First-principles data

formula	symmetry	system	functional	remark	result
MgFeSiP3O12	#161	-	r²SCAN+U	-	magnetic moment per atom 0.00 μ_B/atom
LiSi2N3	#36	-	r2SCAN	-	volume per atom 9.7 Å^3/atom
Zr5Sc2B12N	#166	spin-orbit: if heavy	r2SCAN	-	line resistivity at 8 nm linewidth and 300 K (square cross-section, r2SCAN with any spin-orbit coupling correction) 37.3 μΩ·cm
AlGaAuAgTe4	#82	-	r²SCAN+rVV10	-	magnetic moment per atom 0.00 μ_B/atom
aluminum antimonide AlSb3	#156	-	HSE06	-	calculated minimum direct energy gap 0.69 eV
VCrO4-III	-	temperature: 300	r2SCAN	without scattering by spins	r2SCAN Boltzmann-transport lattice thermal conductivity κl along the best-conducting direction at 300 K 28.55 W m-1 K-1; Tr(κL)/3 of the isotopically pure material at 300 K (BTE, r2SCAN functional) 27.73 W m-1 K-1; κph,a (300 K, r2SCAN BTE) 28.55 W m-1 K-1; lattice thermal conductivity along the b axis at 300 K (BTE, r2SCAN) 26.08 W m-1 K-1; c-axis lattice thermal conductivity at 300 K from the Boltzmann transport equation with r2SCAN 28.15 W m-1 K-1
ZnBeGe2As4	#121	-	Boltzmann equation in the hybrid HSE06	-	relative coherence contribution to the lattice thermal conductivity at 300 K (HSE06) 0.00 %; average frequency-normalised phonon broadening at 300 K at the HSE06 level 0.4 %
AgSbSe	#62	-	r²SCAN+rVV10	-	volume per atom 28.9 Å^3/atom
lithium magnesium boride Li2MgB3	#194	(11-20) facet	r²SCAN+rVV10	-	γ_surf 1.08 J/m²
Li2S	P63/mmc	-	HSE06	-	calculated minimum direct energy gap 4.68 eV
YIn4O6	I4/mmm	spin-orbit: if heavy	r2SCAN	-	ω_log (r2SCAN, with any SOC correction) 22.3 meV; intrinsic London penetration depth from r²SCAN, with any correction for spin-orbit coupling 96 nm; ξ0 (clean limit, r2SCAN + any SOC correction) 2452 nm; product λ⟨ω²⟩ of EPC constant and mean square phonon frequency in r2SCAN, with any SOC correction 335 meV²
lanthanum beryllium nitride LaBe2N2	#127	-	r²SCAN+rVV10	-	magnetic moment per atom 0.00 μ_B/atom
yttrium iridium selenide YIrSe3	#62	-	HSE06+D3	-	calculated band gap Eg 1.25 eV
Cu6GeAs	#225	-	r2SCAN	-	magnetic moment per atom 0.00 μ_B/atom
lithium copper arsenide Li2CuAs	#216	temperature: 300	Boltzmann equation in PET-MAD, on a structure that the potential relaxed and DFT didn't	-	isotropic average of the lattice thermal conductivity κl at 300 K from MLP-based BTE calculations 2.81 W m-1 K-1; phonon thermal conductivity in the direction of highest conductivity at 300 K from Boltzmann transport calculations with an ML potential 2.81 W m-1 K-1; min. principal κL (300 K, BTE, MLIP) 2.81 W m-1 K-1; κL anisotropy (max/min) at 300 K from the phonon BTE with an ML potential 1.00; mean lattice contribution to the thermal conductivity at 300 K with all elements monoisotopic (Boltzmann equation, machine-learnt potential) 2.85 W m-1 K-1; mean relative phonon linewidth at 300 K (BTE, machine-learning potential) 3.21 %
BSb3N	#150	wavelength: 633, thickness: 10	r²SCAN, from the optical spectrum	-	intraband plasma frequency 1.61 eV
copper magnesium titanium oxide Cu2MgTiO4	#12	-	r²SCAN+U	-	bulk modulus 141 GPa
Pd2TeSe	P-6m2	-	r2SCAN	-	shear modulus 10 GPa; Young modulus 31 GPa
AlMgCaLiS4	#7	-	PBEsol	-	max. thickness-shear k² 48.8 %; largest thin-film transverse piezoelectric coefficient e31,f 3.00 C/m²; highest thin-film figure of merit for energy harvesting (e31,f²/ε) 34.8 GPa
sodium nickel titanium oxide Na2NiTiO4	#10	-	r2SCAN	-	volume per atom 10.4 Å^3/atom
cesium indium chloride Cs3In5Cl12	#229	-	r²SCAN+rVV10, from the Fermi surface	-	directionally averaged Drude plasma energy 2.99 eV
cesium rubidium chromium telluride Cs2Rb8Cr11Te16	#8	-	r2SCAN	without scattering by spins	κph,a (300 K, r2SCAN BTE) 0.34 W m-1 K-1; lattice thermal conductivity along the b axis at 300 K (BTE, r2SCAN) 0.15 W m-1 K-1; c-axis lattice thermal conductivity at 300 K from the Boltzmann transport equation with r2SCAN 0.31 W m-1 K-1; Tr(κL)/3 of the isotopically pure material at 300 K (BTE, r2SCAN functional) 0.27 W m-1 K-1; r2SCAN Boltzmann-transport lattice thermal conductivity κl along the best-conducting direction at 300 K 0.34 W m-1 K-1
potassium lutetium oxide KLuO2	#166	-	HSE06	-	calculated minimum direct energy gap 5.38 eV; bandgap calculated with spin–orbit coupling (SOC) 5.33 eV; mass density 6.64 g/cc; energy above the convex hull of competing phases -158 meV per atom
TeI2	#136	-	r2SCAN	-	volume per atom 52.7 Å^3/atom
Tl2ReO3F3	P3m1	-	r²SCAN+rVV10	-	calculated band gap Eg 3.14 eV
CdCu2SiS4	#26	(110) facet	r2SCAN	-	ionisation energy 4.89 eV
Ga2ZnGeN4	#31	(100) facet	r2SCAN	-	γ_surf 1.93 J/m²
lithium lanthanum titanium oxide LiLa3Ti2O9	#14	-	HSE06	-	calculated band gap Eg 4.82 eV
PtGeSe	#198	-	r²SCAN+rVV10	-	magnetic moment per atom 0.00 μ_B/atom
thallium cadmium oxide Tl2CdO2	#164	-	r²SCAN+rVV10	-	bulk modulus 45 GPa
In4BiLu3Te6Se2	#166	-	r2SCAN	-	mass density 6.78 g/cc; energy above the convex hull of competing phases 128 meV per atom; energy of cohesion 3.65 eV/atom
r-BN	-	temperature: 300, bands: hse06, carriers: holes, doping: 19	strained cells' stresses (r²SCAN+rVV10)	-	AMSET input longitudinal modulus 282 GPa